Zr10Rh9Bi10 (space group C222) | r²SCAN | ΔH_f: -0.77 eV atom⁻¹